DFT results

Compound, Space group, Case, Functional, Remark, Result
Cd2Zr2P3Cl3, C2/m, -, HSE06@PBE, -, theoretical band-gap energy 1.61 eV
AsF6Rb(11-20) surface, R-3, t_film = 3.9 Å, PBE, -, surface energy 0.08 J/m^2
MnNb2, -, "thin film exposing the (0001) face, ~11 Å thick ({111} of the parent cubic lattice)", PBE, -, a-axis length 4.356 Å; mean NN distance 2.636 Å; out-of-plane distance between the outermost atoms 10.02 Å
tetragonal BaF4Sn, -, "2D sheet, 2-layer slab", PBE+D3(BJ), -, mean NN distance 2.343 Å; out-of-plane distance between the outermost atoms 19.16 Å
Al2InN3, P6_3mc, "C atom occupying a N lattice site (C(N)) (next to 1 Al and 3 In), substituted fraction x = 1/18", PBE, doubtful: it includes the strain energy of another functional's geometry, substitution energy 3.60 eV
2H-MoS2, P63/mmc, "Ta substituting for Mo, 1 in 8", PBE+D3(BJ), -, a-axis length 3.176 Å; cell parameter along the c axis 11.92 Å; average distance from the dopant site to its 6 nearest neighbors 2.430 Å; change in cell volume per atom 0.490 %
Co(110) surface, Fm-3m, t_film = 5.0 Å, PBE, -, "near-Fermi-level density of states (DOS, window half-width ≈ 0.2 eV) 1.229 states/eV per atom; spin polarization near the Fermi level -72.01 %; max. atomic spin moment m_s 1.817 μ_B"
Au(001) surface, -, t_film = 10.3 Å, r2SCAN, -, "near-Fermi-level density of states (DOS, window half-width ≈ 0.2 eV) 0.252 states/eV per atom"
Pt2Si, I4/mmm, "neutral interstitial Si (Si(i)), supercell of 24 atoms", PBEsol, -, "near-Fermi-level density of states (DOS, window half-width ≈ 0.4 eV) 0.384 states/eV per atom"
Ga2NP, R3m, "C substituting for N, 1 in 7", LDA, doubtful: it includes the strain energy of another functional's geometry, substitution energy 1.98 eV
Al4CuPt(110) surface, Cmme, t_film = 8.9 Å, r2SCAN+rVV10, -, vacuum work function 4.59 eV
In3S4Sb3SeTe4, Cm, -, MACE-MPA-0+D3(BJ) (machine-learned potential), -, G_VRH 11.56 GPa; E_Hill 30.92 GPa; highest Gamma-point phonon wavenumber of the calculated cell 246.5 cm⁻¹; mixing energy relative to In3Sb3SeTe8 and In3Sb3SeS8 in the Cm structure 21.69 meV atom⁻¹; Poisson's ratio ν_H in the Hill approximation 0.337; longitudinal sound speed in the polycrystalline material 2.838 km s⁻¹
PtPdTe4, P2/m, -, PBEsol, -, a-axis length 5.109 Å; cell length b 4.041 Å; cell parameter along the c axis 7.000 Å
NTi3Zn3, Fd-3m, -, r2SCAN, -, "near-Fermi-level density of states (DOS, window half-width ≈ 0.4 eV) 0.663 states/eV per atom"
rock-salt PbSe(001) surface, -, t_film = 15.5 Å, PET-MAD-S 1.6 (machine-learned potential), -, surface energy 0.26 J/m^2
Al3Ni(010) surface, C2/m, t_film = 6.9 Å, PBEsol, -, surface energy 1.35 J/m^2
GeO4Ti, Cmmm, -, LDA, -, theoretical largest E_g near the Fermi energy 1.216 eV; theoretical HOMO-LUMO energy gap ΔE_HL 1.216 eV
B5LaP(110) surface, P4mm, t_film = 5.9 Å, revPBE, -, "near-Fermi-level density of states (DOS, window half-width ≈ 0.2 eV) 0.352 states/eV per atom"
ordered In0.8Ga0.2P, R3m, -, r2SCAN, doubtful: it includes the strain energy of another functional's geometry, heat of formation -0.38 eV/atom
21R-CSi, -, "Al atom occupying a Si lattice site (Al(Si)) (site 6 of 7), x_Al = 4.76%", PBE, -, a-axis length 3.103 Å; cell parameter along the c axis 53.30 Å; average distance from the dopant site to its 4 nearest neighbors 1.993 Å; change in cell volume per atom 0.793 %
MgZn2O3, Imm2, -, PBE, -, a-axis length 3.278 Å; cell length b 9.799 Å; cell parameter along the c axis 4.599 Å; volumetric mass density 4.566 g/cc; mean NN distance 1.991 Å; separation of the closest pair of atoms 1.980 Å
defect stannite In2Se4Zn(101) surface, -, t_film = 5.2 Å, HSE06@PBE, -, ionisation energy 6.79 eV
α-ClCs, -, "neutral interstitial O (O(i)), 32-atom supercell, Cs-rich conditions", SCAN, doubtful: it includes the strain energy of another functional's geometry, formation energy 1.25 eV
B2C2Y(101) surface, P4/mbm, t_film = 10.2 Å, PBE, -, vacuum work function 3.48 eV